## HfO2/SiO2 on Si(110), Hf atom (bonded to 5 O at 1.87 to 2.10 Å; 3.6 Å from the defect's centre; 4.0 Å into the amorphous HfO2 from the SiO2/HfO2 interface nearest the channel's lower face) at interstitial H (charge +1; 2.4 Å into the amorphous HfO2 from the SiO2/HfO2 interface nearest the channel's lower face) in a stack
PBEsol ΔSCF on HSE06 geometries results
remark: atoms' shifts narrowly missed their lab check; one small model of the interface; without the defect, a final state kept from drawing electrons into an empty level; a final state kept from drawing electrons into an empty level; the frozen core made Hf's shifts 21% too large in test molecules
core-level Hf 4f binding-energy shift (relative to the same atom without the defect): 0.03 eV
initial-state part of the Hf 4f shift (relative to the same atom without the defect): 0.04 eV
final-state (screening) part of the Hf 4f shift (relative to the same atom without the defect): -0.01 eV

## TiN(111)/o-Hf0.5Zr0.5O2/TiN(111) capacitor with 5.6 excess O atoms/nm², Hf atom (bonded to 6 O at 2.00 to 2.28 Å; 2.1 Å from the defect's centre; 2.8 Å into the orthorhombic Hf0.5Zr0.5O2 from the electrode's outer plane that the polarization points towards) at an O vacancy (3.9 Å into the orthorhombic Hf0.5Zr0.5O2 from the electrode's outer plane that the polarization points towards) in a stack
r²SCAN ΔSCF results
remark: atoms' shifts narrowly missed their lab check; one small model of the interface; the oxide has a head-to-head domain wall; without the defect, a final state screened by an electron from the metal, up to 1 eV under the poorly screened one; a final state screened by an electron from the metal, up to 1 eV under the poorly screened one; the frozen core made Hf's shifts 21% too large in test molecules
core-level Hf 4f binding-energy shift (relative to the same atom without the defect): -0.61 eV

## MIM structure with a monoclinic HfO2(010) dielectric, TiN(001) electrodes and 7.5 × 10¹⁴ cm⁻² of excess O, Hf atom (bonded to 5 O at 2.03 to 2.27 Å and 1 N at 2.05 Å; bonded to the added N; 3.0 Å into the monoclinic HfO2(010) from the electrode's outer plane) at N on O's site (1.5 Å into the monoclinic HfO2(010) from the electrode's outer plane) in a stack
PBEsol ΔSCF on r²SCAN geometries results
remark: atoms' shifts narrowly missed their lab check; one small model of the interface; includes a wider rearrangement of the stack; the frozen core made Hf's shifts 21% too large in test molecules
core-level Hf 4f binding-energy shift (relative to the same atom without the defect): -0.18 eV
initial-state part of the Hf 4f shift (relative to the same atom without the defect): -0.01 eV
final-state (screening) part of the Hf 4f shift (relative to the same atom without the defect): -0.17 eV

## HfO2 on (001)-oriented Si, Hf atom (bonded to 5 O at 2.01 to 2.17 Å and 1 Hf at 3.46 Å; 2.0 Å from the defect's centre; 6.7 Å into the amorphous HfO2 from the interface) at an O vacancy (charge 0; 6.6 Å into the amorphous HfO2 from the interface) in a stack
r²SCAN ΔSCF on HSE06 geometries results
remark: atoms' shifts narrowly missed their lab check; one small model of the interface; a final state kept from drawing electrons into an empty level; the frozen core made Hf's shifts 21% too large in test molecules
core-level Hf 4f binding-energy shift (relative to the mean line inside the amorphous HfO2 without the defect): -0.45 eV

## Si0.5Ge0.5(001) channel strained to Si with HfO2/SiO2 as gate dielectric, Hf atom (bonded to 5 O at 1.89 to 2.20 Å; 2.8 Å into the amorphous HfO2 from the SiO2/HfO2 interface nearest the channel's lower face) in a stack
r²SCAN ΔSCF on HSE06 geometries results
remark: atoms' shifts narrowly missed their lab check; one small model of the interface; the alloy is an ordered stand-in; a final state kept from drawing electrons into an empty level; the frozen core made Hf's shifts 21% too large in test molecules
core-level Hf 4f binding-energy shift (relative to the mean line inside the amorphous HfO2): -0.08 eV

## o-phase Hf0.5Zr0.5O2(100) on an amorphous SiO2 layer, Hf atom (bonded to 6 O at 1.92 to 2.71 Å and 1 Si at 2.60 Å; 2.2 Å from the defect's centre; 1.2 Å into the orthorhombic Hf0.5Zr0.5O2 from the interface) at an O vacancy (charge -2; 0.4 Å into the orthorhombic Hf0.5Zr0.5O2 from the interface) in a stack
HSE06 ΔSCF results
remark: atoms' shifts narrowly missed their lab check; one small model of the interface; the alloy is an ordered stand-in; the frozen core made Hf's shifts 21% too large in test molecules
core-level Hf 4f binding-energy shift (relative to the mean line inside the orthorhombic Hf0.5Zr0.5O2 without the defect): -1.79 eV

## HfO2 on InGaZnO4 (both amorphous), Hf atom (bonded to 7 O at 1.99 to 2.43 Å; 4.0 Å from the defect's centre; 0.4 Å into the amorphous HfO2 from the interface) at a Ga vacancy with added 2 H (charge +2; spin moment 1 μB; 2.3 Å into the amorphous InGaZnO4 from the interface) in a stack
HSE06 ΔSCF results
remark: atoms' shifts narrowly missed their lab check; one small model of the interface; the mean of any spin-split line; includes a wider rearrangement of the stack; atoms move off their sites; the frozen core made Hf's shifts 21% too large in test molecules
core-level Hf 4f binding-energy shift (relative to the same atom without the defect): 0.14 eV

## HfSiO4 in I41/amd, #141, vacancy–phosphorus complex (v(O)–P(Si)), charge -1, atom: Hf with 7 O at 1.99 to 2.36 Å, 2.3 Å from the defect
PBEsol ΔSCF on r²SCAN geometries results
remark: such values missed their lab check, which had only other elements; the frozen core may make Hf's shifts 10 to 20% too large
core-level Hf 4f binding-energy shift (relative to the perfect crystal): -0.92 eV

## bixbyite In2O3 in Ia-3, Hf on In's site next to Mg on In's site, charge 0, on the In site with 6 O at 2.13 to 2.23 Å and the In site with 6 O at 2.18 Å, atom: Hf with 6 O at 2.04 to 2.18 Å, part of the defect
HSE06 ΔSCF on r²SCAN geometries results
remark: such values missed their lab check, which had only other elements; the frozen core may make Hf's shifts 10 to 20% too large
core-level Hf 4f binding-energy shift (relative to Hf on In's site at charge +1): -0.45 eV

## HfO2 on InGaZn4O7 (both amorphous), Hf atom (bonded to 5 O at 1.98 to 2.11 Å; 3.2 Å from the defect's centre; 1.0 Å into the amorphous HfO2 from the interface) at an O vacancy with added 2 H (charge +2; 1.4 Å into the amorphous InGaZn4O7 from the interface) in a stack
HSE06 ΔSCF results
remark: atoms' shifts narrowly missed their lab check; one small model of the interface; includes a wider rearrangement of the stack; atoms move off their sites; the frozen core made Hf's shifts 21% too large in test molecules
core-level Hf 4f binding-energy shift (relative to the same atom without the defect): 0.07 eV

## beta-Ga2O3 in C2/m, #12, indium–hafnium complex (In(Ga)–Hf(Ga)), charge +1, on the Ga site with 6 O at 1.94 to 2.07 Å, atom: Hf with 6 O at 2.01 to 2.15 Å, part of the defect
r²SCAN ΔSCF results
remark: such values missed their lab check, which had only other elements; the frozen core may make Hf's shifts 10 to 20% too large
core-level Hf 4f binding-energy shift (relative to Hf on Ga's site at charge +1): 0.00 eV
initial-state part of the Hf 4f shift (relative to Hf on Ga's site at charge +1): 0.00 eV
final-state (screening) part of the Hf 4f shift (relative to Hf on Ga's site at charge +1): 0.00 eV

## alpha-Al2O3 in R-3c, #167, hafnium–hafnium complex (Hf(Al)–Hf(Al)), charge -2, atom: Hf with 6 O at 2.02 to 2.29 Å, part of the defect
PBEsol ΔSCF on r²SCAN geometries results
remark: such values missed their lab check, which had only other elements; the frozen core may make Hf's shifts 10 to 20% too large; less sure, as charge may have moved towards the hole
core-level Hf 4f binding-energy shift (relative to Hf on Al's site at charge +1): -4.54 eV

## HfO2 (amorphous) on MoS2 (monolayer), Hf atom (bonded to 6 O at 1.95 to 2.69 Å; 2.5 Å from the defect's centre; 2.5 Å into the amorphous HfO2 from the interface) at an O vacancy (charge +2; 1.1 Å into the amorphous HfO2 from the interface) in a stack
HSE06 ΔSCF on HSE06+D3(BJ) geometries results
remark: atoms' shifts narrowly missed their lab check; one small model of the interface; the defect has rebonded away from its first site; the frozen core made Hf's shifts 21% too large in test molecules
core-level Hf 4f binding-energy shift (relative to the same atom without the defect): 0.96 eV

## HfO2 (amorphous) on WSe2 (monolayer), Hf atom (bonded to 6 O at 1.97 to 2.29 Å; 3.3 Å from the defect's centre; 3.2 Å into the amorphous HfO2 from the interface) at an O vacancy with added F (charge +1; 0.5 Å into the amorphous HfO2 from the interface) in a stack
HSE06 ΔSCF on HSE06+D3(BJ) geometries results
remark: atoms' shifts narrowly missed their lab check; one small model of the interface; includes a wider rearrangement of the stack; atoms move off their sites; the frozen core made Hf's shifts 21% too large in test molecules
core-level Hf 4f binding-energy shift (relative to the mean line inside the amorphous HfO2 without the defect): -0.21 eV

## amorphous HfO2 on amorphous In3GaZn2O8, Hf atom (bonded to 6 O at 1.98 to 2.26 Å; 2.6 Å from the defect's centre; 3.0 Å into the amorphous HfO2 from the interface) at interstitial H (charge +1; 0.7 Å into the amorphous HfO2 from the interface) in a stack
HSE06 ΔSCF results
remark: atoms' shifts narrowly missed their lab check; one small model of the interface; the frozen core made Hf's shifts 21% too large in test molecules
core-level Hf 4f binding-energy shift (relative to the mean line inside the amorphous HfO2 without the defect): 0.52 eV

## HfO2 (amorphous) on WS2 (monolayer), Hf atom (bonded to 7 O at 2.03 to 2.26 Å; 2.7 Å from the defect's centre; 4.8 Å into the amorphous HfO2 from the interface) at interstitial H (charge +1; 5.8 Å into the amorphous HfO2 from the interface) in a stack
PBEsol ΔSCF on HSE06+D3(BJ) geometries results
remark: atoms' shifts narrowly missed their lab check; one small model of the interface; the frozen core made Hf's shifts 21% too large in test molecules
core-level Hf 4f binding-energy shift (relative to the mean line inside the amorphous HfO2 without the defect): 0.27 eV
initial-state part of the Hf 4f shift (relative to the mean line inside the amorphous HfO2 without the defect): 0.24 eV
final-state (screening) part of the Hf 4f shift (relative to the mean line inside the amorphous HfO2 without the defect): 0.03 eV